Simulation summary

We ran r²SCAN on a sheet of Cr1 I3 and found that its largest spin moment on one atom is 3.188 μB. When O replacing N (site 1 of 3) in Al5 As3 B1 N3 in P3m1 (site fraction 1/12) is calculated with r²SCAN, the substitution energy is -0.70 eV. When the (110) face of Ag3 Cu1 in P4/mmm (6.0 Å thick film) is calculated with r²SCAN (remark: doubtful), the density of states within about 0.2 eV of the Fermi level is 0.392 states/eV per atom. When the (100) face of Ag1 Ca1 Pd1 Si2 in I-4m2 (4.2 Å thick film) is calculated with rMS-RPBEl (remark: doubtful: it includes the strain energy of another functional's geometry), the surface energy is 0.97 J/m2. We ran PBEsol+DMFT on Ba2 Mn1 O6 W1 in I4/mmm (remark: not the ground state) and found that its largest lasting moment of a d shell in the paramagnet is 4.783 μB and its largest instantaneous moment of a d shell is 4.805 μB. When Os replacing Fe (next to 3 Co, 7 Fe and 4 Ga) in Co1 Fe4 Ga2 in R-3m (site fraction 1/16) is calculated with N12 (remark: doubtful: it includes the strain energy of another functional's geometry), the substitution energy is 0.55 eV. We ran HSE06 on a neutral Ca-site vacancy in Ca2 Ga1 Zn7 in P-4m2 (30-atom supercell) and found that its density of states within about 0.4 eV of the Fermi level is 0.353 states/eV per atom. We ran LDA on a sheet of Cl6 Mn1 Rh1 in C2 (2 ML) and found that its ionization potential is 6.34 eV. When ordered Ba<sub>0.5</sub>Sr<sub>0.25</sub>Ca<sub>0.25</sub>Se in P2/m is calculated with GGA-PBEsol, the formation energy is -2.04 eV/atom. When NbS<sub>3</sub>-I is calculated with MACE-MPA-0 (machine-learned potential) (remark: doubtful: it includes the strain energy of another functional's geometry), the formation energy is -0.77 eV/atom. We ran r²SCAN on a neutral vanadium-on-Ir antisite defect in Ir1 V3 Zr2 in P6<sub>3</sub>/mmc (36-atom supercell) and found that its density of states within about 0.4 eV of the Fermi level is 1.072 states/eV per atom. When Ca2 Pt3 Zn1 in R-3m is calculated with r2SCAN+SOC, the density of states within about 0.4 eV of the Fermi level is 0.355 states/eV per atom. When the (10-11) face of Pt1 V4 in R-3m (10.5 Å thick film) is calculated with r²SCAN, the work function is 3.53 eV. When a neutral Rh-site vacancy in In3 Mg1 Rh4 in I4/mmm (32-atom supercell) is calculated with GGA-PBEsol, the density of states within about 0.4 eV of the Fermi level is 0.317 states/eV per atom. When Au3 Mg2 Y3 Zn1 in Amm2 is calculated with GGA-PBEsol, the bulk modulus is 83 GPa. We ran r²SCAN on Mg1 Se6 Zn5 in P-62m and found that its density is 4.936 g/cm³, its mean distance to the nearest neighbour is 2.422 Å, its lattice constant a is 7.303 Å, its lattice constant c is 6.010 Å and its mean distance from Zn to its 5 nearest neighbours is 2.653 Å.